CuInSSe (space group Pmm2); r2SCAN meta-GGA; lowest optical phonon at the zone centre (negative if imaginary) 55.85 cm⁻¹
Al2NP (space group P3m1); PET-OMAD-S (machine-learned potential); lowest optical phonon at the zone centre (negative if imaginary) 146.2 cm⁻¹
rock-salt AgCl, +0.75% [110] uniaxial strain; DFT (PBEsol); lowest optical phonon at the zone centre (negative if imaginary) 113.8 cm⁻¹; mean electronic relative permittivity 5.468; long-wavelength refractive index (mean over directions) 2.338 [experimental value: unstrained AgCl (Fm-3m): refractive index = 1.9803 (at 10000 nm, 297.05 K); unstrained AgCl (NaCl type, Fm-3m): electronic permittivity = 4 (infrared reflectivity oscillator fit)]
Sr3Si2As4 (space group C2/c); DFT (PBEsol); lowest optical phonon at the zone centre (negative if imaginary) 52.17 cm⁻¹
Ga4AsN3 (space group P-43m); MACE-MPA-0 (machine-learned potential); lowest optical phonon at the zone centre (negative if imaginary) 95.91 cm⁻¹
wurtzite InSb (space group P6_3mc), +1.5% strain along [1-100], no Poisson relaxation; PET-OMAD-S (machine-learned potential); lowest optical phonon at the zone centre (negative if imaginary) 32.87 cm⁻¹
RuCoPtNi (space group Pmmm); PET-OMat-S (machine-learned potential); lowest optical phonon at the zone centre (negative if imaginary) 116.8 cm⁻¹
LaCr2B6 (space group Immm); SevenNet-l3i5 (machine-learned potential); lowest optical phonon at the zone centre (negative if imaginary) 142.5 cm⁻¹
Ni3O4 spinel, (001) biaxial strain, ε∥ = +3%, ε⊥ = 0; DFT (PBEsol); lowest optical phonon at the zone centre (negative if imaginary) 157.8 cm⁻¹
BN (space group P-6m2); rev-vdW-DF2; lowest optical phonon at the zone centre (negative if imaginary) 48.74 cm⁻¹
K2TlIn (space group F-43m); PET-OMat-S (machine-learned potential); lowest optical phonon at the zone centre (negative if imaginary) 49.05 cm⁻¹
SrSnO3 (space group Cmcm); DFT (PBE); lowest optical phonon at the zone centre (negative if imaginary) 86.43 cm⁻¹; mean electronic relative permittivity 4.357; long-wavelength refractive index (mean over directions) 2.087
Cd5S2SeTe2 (space group R3m), -1.5% [0001] uniaxial strain; Stillinger-Weber (force field); lowest optical phonon at the zone centre (negative if imaginary) 36.35 cm⁻¹
InGa3Se3S (space group P3m1), (0001) biaxial strain, ε∥ = +2%, ε⊥ = 0; PBE+D3(BJ); lowest optical phonon at the zone centre (negative if imaginary) 18.33 cm⁻¹
KGdIr2S6 (space group P4/mmm); PET-OMat-S (machine-learned potential); lowest optical phonon at the zone centre (negative if imaginary) -65.80 cm⁻¹
rock-salt PbTe, +1.5% strain along [001], no Poisson relaxation; DFT (PBE); lowest optical phonon at the zone centre (negative if imaginary) -25.33 cm⁻¹
Na2LiSbO4 (space group P-6m2), (0001) biaxial strain, ε∥ = +1%, ε⊥ = 0; MACE-MPA-0 (machine-learned potential); lowest optical phonon at the zone centre (negative if imaginary) 95.10 cm⁻¹
MnSe (space group P6_3/mmc); SevenNet-0 (machine-learned potential) (remark: not the ground state); lowest optical phonon at the zone centre (negative if imaginary) 73.11 cm⁻¹
InAlPAs (space group R3m), (0001) biaxial strain, ε∥ = +3%, ε⊥ = 0; DFT (PBEsol); lowest optical phonon at the zone centre (negative if imaginary) 71.83 cm⁻¹
scheelite-type HfGeO4, +0.75% [110] uniaxial strain; SevenNet-0 (machine-learned potential); lowest optical phonon at the zone centre (negative if imaginary) 121.8 cm⁻¹
Ga2Al2AsSb3 (space group R3m), -2.25% strain along [0001], no Poisson relaxation; r2SCAN meta-GGA; lowest optical phonon at the zone centre (negative if imaginary) 39.29 cm⁻¹
Re4Ag (space group I4/mmm); SevenNet-l3i5 (machine-learned potential); lowest optical phonon at the zone centre (negative if imaginary) 53.54 cm⁻¹
KScF4 (space group I-4m2); PET-MAD-S 1.6 (machine-learned potential); lowest optical phonon at the zone centre (negative if imaginary) -158.5 cm⁻¹
LaFeSi (space group P4/nmm), -4.5% strain along [001], no Poisson relaxation; r2SCAN meta-GGA; lowest optical phonon at the zone centre (negative if imaginary) 99.49 cm⁻¹